crystal  space group  case  functional  remark  result
initially clean Rh(111) after adsorption of 12.1 S atoms per nm²  -  cell area 0.75 nm²  r2SCAN+rVV10  a rebuilt layer, which a real surface needn't reach; from a provisional projection; r2SCAN+rVV10's magnetism here may be an artefact  mean S-Rh ICOHP (added S bonded to 3 Rh) -3.30 eV; mean S-Rh bond order ICOBI (added S bonded to 3 Rh) 0.54
zinc blende gallium phosphide  F-43m  complex formed by the Ga vacancy and a Te-for-P substitution, charge -1, spin 1/2, about Cs symmetry, nucleus: Ga with 4 P at 2.33 to 2.39 Å, 5.88 Å from the atom with the most spin, mean of 2 alike  hybrid DFT (HSE06)  the isotropic part lacks core polarization  isotropic ⁶⁹Ga hyperfine coupling a 19.6 MHz; axial ⁶⁹Ga hyperfine coupling b (A∥ = a + 2b) 3.35 MHz
zinc blende gallium arsenide  F-43m  interstitial Zn, +1 charge state with 1 unpaired e⁻  DFT (r2SCAN)  -  on-site force constant of Zn (in any direction) 4.8 eV/Å²
isolated CH4 molecule on an unsupported 1H-MoS2 monolayer containing a one-ring hole (three Mo columns and three S columns removed)  -  -  HSE06-D3(BJ) on r2SCAN+rVV10 geometries  r2SCAN+rVV10 missed its lab check on the few such cases measured; the empty sheet may be in a higher spin state; one such state, which may not be the lowest  energy relative to the free gas (chemisorbed) -0.85 eV
tetragonal MoSi2(110) ∥ Ti(0001) coincidence interface with Al on an Si site  -  solute coverage 1 atom per 0.71 nm², 4:9 coincidence cell, 0.1° rotation, Ti strained 2.8% and 2.5%  RPBE  the same calculation in r2SCAN missed its lab check; an idealized interface, with no sites tried inside the Ti; a lower structure may exist; the conductor would break within itself first  Rice-Wang change in the work of separation per solute atom (negative if embrittling) (solute on the MoSi2 fracture surface) -0.47 eV
interstitial C near the interface of nitrided SiO2 on the polar faces of 4H-SiC  -  1.8 Å into the amorphous SiO2 from interface 1, the Si face, (0001), of 4H-SiC against nitrided SiO2, bonded to 1 C + 1 H at charge +2, bonded to 1 C + 2 Si at charge -2, Fermi level at the VBM of 4H-SiC, against graphite  hybrid DFT (HSE06)  one site in one model; its rebonding leaves an atom further out short of a bond; the defect moves or rebonds away from this site; not converged with the cell's size; not checked against measurements  formation energy (charge +2) -0.89 eV
dissociation of adsorbed CH3OH into CH2OH* and H* on Ir(111) bearing 1.9 hexafluoroacetylacetonate per nm²  -  1.61 nm² cell, hfac: hexafluoroacetylacetonate  rev-vdW-DF2  -  C-H distance in the transition state (breaking bond) 1.47 Å; magnitude of the transition state's imaginary frequency (rigid slab) 740 cm-1; net Bader charge on the adsorbate in the transition state 0.19 e; zero-point correction to the forward barrier -0.14 eV
cyclo[CCH2CHCHCHCHCH2CH] adsorbed on Al/Cu-terminated θ-CuAl2(101)  -  -  optB88-vdW//rev-vdW-DF2  the same calculation in rev-vdW-DF2 missed its lab check; the surface itself rearranges  formation energy (against CH4(g) and H2(g)) 8.50 eV
aqueous conversion of [VO2(C2H4O2)2(H2O)2]⁺ (distorted octahedral, singlet, ligand bound by 2 carboxyl O, protonated at carboxyl O ×2) to [VO(C2H3O2)2(H2O)2]⁺ (pentagonal bipyramidal, singlet, ligand bound by 4 carboxyl O)  -  balanced by liquid water; ligand, in any protonation state: acetate  ωB97M-V/SMD//B3LYP-D4 with no outer waters  not checked against measurements  standard Gibbs energy change at 25 °C 3.8 kJ/mol
β-silicon nitride  -  complex formed by the N vacancy and an O-for-N substitution, first N site 3-coordinate by Si, mean 1.73 Å, second N site 3-coordinate by Si, mean 1.74 Å, spin-only moments 1 μB (charge +1) and 0 μB (charge 0)  HISS  one charge is never the lowest (negative U); from an extrapolated curve; such barriers missed their lab check, and real ones can be far lower  classical capture barrier from the configuration-coordinate curves (electron capture at charge +1) 2.30 eV
SiMe3Cl adsorbed on graphite(0001)  -  coverage 0.77 per nm², intact  rev-vdW-DF2//r2SCAN+rVV10  not checked against measurements  adsorption energy (negative if bound) -0.39 eV
one Si atom on free-standing pristine monolayer 1H-WSe2  -  -  r2SCAN+rVV10  barely checked against measurements; a lower state that displaces an atom of the sheet isn't counted  binding energy (at its deepest site, against the free atom, positive if bound) 1.21 eV